When C on O's site next to La on Hf's site in monoclinic HfO2 (P21/c) (charge 0, spin 1/2, on the O site with 4 Hf at a mean 2.20 Å, about C1 symmetry, nucleus: La with 6 O at 2.24 to 2.45 Å and 1 C at 2.56 Å, part of the defect, 2.56 Å from the atom with the most spin) is calculated with DD-PBE0 on HSE06 geometries, the atomic spin population (Voronoi partitioning) is 0.028 electrons. When Co on the Si site (Co$_{\mathrm{Si}}$) in 3C-SiC (F-43m, #216) (3C polytype, charge -2, spin 3/2, about Td symmetry, nucleus: C with 3 Si at 1.82 Å and 1 Co at 2.02 Å, 2.02 Å from the atom with the most spin, mean of 4 alike) is calculated with r²SCAN on HSE06 geometries, the atomic spin population (Voronoi partitioning) is 0.077 electrons. We ran HSE on a defect pair of Si on the Y site and Ge on the Y site (Si$_{\mathrm{Y}}$–Ge$_{\mathrm{Y}}$) in cubic Y$_2$O$_3$ (Ia-3, #206) (charge +1, spin 1/2, on the Y site with 6 O at a mean 2.28 Å and the Y site with 6 O at a mean 2.28 Å, about C1 symmetry, nucleus: Y with 6 O at 2.25 to 2.37 Å, 3.79 Å from the atom with the most spin) (remark: this charge is never the stable one) and found that its atomic spin population (Voronoi partitioning) is 0.006 electrons, its site-projected net spin of s character (PAW sphere) is 0.001 electrons, its atomic p spin population ρ$_p$ (PAW sphere) is 0.004 electrons, its integrated d spin density inside the atomic PAW sphere is 0.004 electrons and its atomic f spin population ρ$_f$ (PAW sphere) is 0.001 electrons. We ran DD-PBE0 on HSE06 geometries on La on Zr's site next to Ti on Hf's site in HfZrO4 (Pc) (polar orthorhombic phase, Hf and Zr in alternate (001) planes, charge -2, spin 1/2, about C1 symmetry, nucleus: Hf with 7 O at 2.05 to 2.27 Å, 3.56 Å from the atom with the most spin) and found that its atomic spin population (Voronoi partitioning) is 0.001 electrons. When a defect pair of Sc on the Zr site and C on the O site (Sc$_{\mathrm{Zr}}$–C$_{\mathrm{O}}$) in monoclinic ZrO$_2$ (P2$_1$/c, #14) (charge +1, spin 1, on the O site with 3 Zr at a mean 2.09 Å, about C1 symmetry, nucleus: Sc with 6 O at 2.03 to 2.22 Å and 1 C at 2.37 Å, part of the defect, 2.37 Å from the atom with the most spin) is calculated with HSE, the atomic spin population (Voronoi partitioning) is 0.077 electrons, the atomic p spin population ρ$_p$ (PAW sphere) is 0.009 electrons and the integrated d spin density inside the atomic PAW sphere is 0.062 electrons. We ran HSE on a defect pair of Cr in an interstitial position and a substitutional Sn atom (Cr$_{\mathrm{i}}$–Sn$_{\mathrm{Si}}$) in diamond cubic Si (Fd-3m, #227) (charge +1, spin 5/2, about C2v symmetry, nucleus: Si with 4 Si at 2.32 to 2.36 Å, 4.83 Å from the atom with the most spin, mean of 2 alike) and found that its atomic spin population (Voronoi partitioning) is 0.011 electrons, its site-projected net spin of s character (PAW sphere) is 0.002 electrons and its integrated d spin density inside the atomic PAW sphere is 0.002 electrons. We ran PBEsol on HSE06 geometries on Re on the Si site (Re$_{\mathrm{Si}}$) in beta-Si$_3$N$_4$ (charge +2, spin 1/2, about Cs symmetry, nucleus: Si with 4 N at 1.71 to 1.77 Å, 3.05 Å from the atom with the most spin) and found that its atomic spin population (Voronoi partitioning) is 0.013 electrons. When a defect pair of N on the O site and Al on the La site (N$_{\mathrm{O}}$–Al$_{\mathrm{La}}$) in A-La$_2$O$_3$ (charge 0, spin 1/2, on the O site with 6 La at a mean 2.73 Å, about Cs symmetry, nucleus: La with 6 O at 2.39 to 2.74 Å and 1 N at 2.43 Å, 2.43 Å from the atom with the most spin) is calculated with HSE (remark: this charge is never the stable one), the atomic spin population (Voronoi partitioning) is 0.057 electrons, the site-projected net spin of s character (PAW sphere) is 0.006 electrons, the atomic p spin population ρ$_p$ (PAW sphere) is 0.024 electrons, the integrated d spin density inside the atomic PAW sphere is 0.018 electrons and the atomic f spin population ρ$_f$ (PAW sphere) is 0.011 electrons. When interstitial Cr in diamond-cubic Ge (Fd-3m) (at the measured lattice, charge +1, spin 5/2, about Td symmetry, nucleus: Ge with 4 Ge at 2.45 Å, 4.71 Å from the atom with the most spin, mean of 12 alike) is calculated with r²SCAN on HSE06 geometries, the atomic spin population (Voronoi partitioning) is 0.007 electrons.